Calculated properties

At the PBE0 level, C on O's site next to C on O's site in monoclinic HfO2 [P21/c] (remark: C_O–C_O(+8) may not be converged; the host may rearrange around C_O–C_O(+8); a level of C_O–C_O may be missing) shows a binding energy (positive if they attract) (C_O(+4) + C_O(+4) → C_O–C_O(+8)) of -2.33 eV.

According to HSE, Sr on Hf's site next to W on Hf's site in HfZrO4 [Pc] (an ordered alloy) (remark: the host may rearrange around Sr_Hf–W_Hf(+3); the host may rearrange around Sr_Hf(+1)) has a binding energy (positive if they attract) (Sr_Hf(+1) + W_Hf(+2) → Sr_Hf–W_Hf(+3)) of 0.20 eV.

According to r²SCAN, a nearest-neighbor $\mathrm{V_{N}}$–$\mathrm{Sc_{Al}}$ pair in aluminum nitride has a binding energy (positive if they attract) (Sc_Al(0) + v_N(+3) → Sc_Al–v_N(+3)) of 0.34 eV, a binding energy (positive if they attract) (Sc_Al(0) + v_N(+2) → Sc_Al–v_N(+2)) of 0.55 eV, a binding energy (positive if they attract) (Sc_Al(0) + v_N(+1) → Sc_Al–v_N(+1)) of 0.46 eV, a binding energy (positive if they attract) (Sc_Al(0) + v_N(0) → Sc_Al–v_N(0)) of 1.03 eV, a binding energy (positive if they attract) (Sc_Al(0) + v_N(-1) → Sc_Al–v_N(-1)) of 1.70 eV and a binding energy (positive if they attract) (Sc_Al(0) + v_N(-2) → Sc_Al–v_N(-2)) of 1.76 eV.

According to HSE, a nearest-neighbor $\mathrm{Sn_{In}}$–$\mathrm{C_{As}}$ pair in CuAu-I ordered In$_{0.5}$Ga$_{0.5}$As [P$\bar{4}$m2] (chemically ordered alloy) has a binding energy (positive if they attract) (C_As(-1) + Sn_In(+1) → C_As–Sn_In(0)) of 0.31 eV.

At the HSE level, N on Ge's site next to Sn on Ge's site in diamond-cubic Ge [Fd-3m] shows a binding energy (positive if they attract) (Fermi level at the valence band's top) of 0.51 eV, a binding energy (positive if they attract) (Fermi level at mid-gap) of 0.47 eV, a binding energy (positive if they attract) (Fermi level at the conduction band's bottom) of 0.39 eV and a binding energy (positive if they attract) (between neutral defects) of 0.47 eV.

At the HSE level, a nearest-neighbor $\mathrm{F_{i}}$–$\mathrm{Y_{Ca}}$ pair in fluorite calcium fluoride (remark: the host may rearrange around Y_Ca–F_i(-2); the host may rearrange around Y_Ca(-1)) shows a binding energy (positive if they attract) (Fermi level at the conduction band's bottom) of -0.16 eV.

At the HSE level, a nearest-neighbor $\mathrm{S_{P}}$–$\mathrm{S_{P}}$ pair in gallium phosphide (remark: the host may rearrange around S_P–S_P(0)) shows a binding energy (positive if they attract) (S_P(+1) + S_P(+1) + 2 e⁻ → S_P–S_P(0)) of 0.86 eV.

According to PBE0, a nearest-neighbor $\mathrm{Li_{i}}$–$\mathrm{C_{O}}$ pair in beta-gallium(III) oxide [C2/m] (remark: the host may rearrange around C_O–Li_i(+3); the host may rearrange around C_O(+2)) has a binding energy (positive if they attract) (C_O(+2) + Li_i(+1) → C_O–Li_i(+3)) of -0.49 eV.

According to HSE, a nearest-neighbor $\mathrm{B_{N}}$–$\mathrm{B_{N}}$ pair in hexagonal boron nitride (remark: B_N(+1) may not be converged) has a binding energy (positive if they attract) (B_N(0) + B_N(+1) → B_N–B_N(+1)) of 3.37 eV.

According to r²SCAN, a nearest-neighbor $\mathrm{H_{i}}$–$\mathrm{Ga_{As}}$ pair in gallium arsenide has a binding energy (positive if they attract) (Ga_As(0) + H_i(+1) → Ga_As–H_i(+1)) of 1.00 eV, a binding energy (positive if they attract) (Ga_As(-1) + H_i(+1) → Ga_As–H_i(0)) of 1.31 eV and a binding energy (positive if they attract) (Ga_As(-2) + H_i(+1) → Ga_As–H_i(-1)) of 1.58 eV.

According to r²SCAN, a nearest-neighbor $\mathrm{F_{i}}$–$\mathrm{N_{O}}$ pair in IGZO [P2/m] (chemically ordered alloy) (remark: N_O–F_i(0) can rearrange into a lower defect; the host may rearrange around N_O–F_i(0); N_O–F_i can rearrange into a lower defect; F_i can rearrange into a lower defect) has a binding energy (positive if they attract) (N_O(0) + F_i(0) → N_O–F_i(0)) of 0.85 eV.

At the r²SCAN level, a nearest-neighbor $\mathrm{Y_{Ti}}$–$\mathrm{N_{O}}$ pair in anatase (titanium dioxide) shows a binding energy (positive if they attract) (N_O(+2) + Y_Ti(-1) → N_O–Y_Ti(+1)) of 0.75 eV and a binding energy (positive if they attract) (N_O(-1) + Y_Ti(-1) → N_O–Y_Ti(-2)) of -0.40 eV.

According to r²SCAN, a nearest-neighbor $\mathrm{H_{i}}$–$\mathrm{Y_{La}}$ pair in A-lanthana has a binding energy (positive if they attract) (Y_La(0) + H_i(+1) → Y_La–H_i(+1)) of 0.24 eV and a binding energy (positive if they attract) (Y_La(0) + H_i(-1) → Y_La–H_i(-1)) of 0.10 eV.

According to HSE, a nearest-neighbor $\mathrm{Sn_{Ga}}$–$\mathrm{Al_{Ga}}$ pair in gallium nitride has a binding energy (positive if they attract) (Fermi level at the valence band's top) of 0.02 eV, a binding energy (positive if they attract) (Fermi level at mid-gap) of 0.02 eV, a binding energy (positive if they attract) (Fermi level at the conduction band's bottom) of 0.02 eV and a binding energy (positive if they attract) (between neutral defects) of 0.02 eV.

At the HSE level, a nearest-neighbor $\mathrm{V_{Si}}$–$\mathrm{Au_{Si}}$ pair in silicon (remark: the host may rearrange around v_Si(-2)) shows a binding energy (positive if they attract) (Fermi level at the conduction band's bottom) of 3.27 eV.

According to HSE, a nearest-neighbor $\mathrm{Cl_{C}}$–$\mathrm{C_{Si}}$ pair in 4H-silicon carbide (remark: C_Si–Cl_C(-1) can rearrange into a lower defect; C_Si–Cl_C can rearrange into a lower defect) has a binding energy (positive if they attract) (C_Si(0) + Cl_C(-1) → C_Si–Cl_C(-1)) of 2.43 eV.